Within HSE06 on r2SCAN geometries, a primary knock-on hafnium atom in hafnium oxide (baddeleyite-type P2_1/c (a < b < c, β = 99°), 7-fold coordinated by O, 192 atoms, T = 0 K, PKA direction ~3° from a bond line, directed away from the bonded atom, 16° from the direction toward a bonded neighbour, 68° from c, passing 0.6 Å from the O atom 2.1 Å ahead, one run at E_PKA = 61.6 eV) (remark: not checked against measurements) is found to have a maximum potential energy along the trajectory relative to the perfect crystal of 42.71 eV.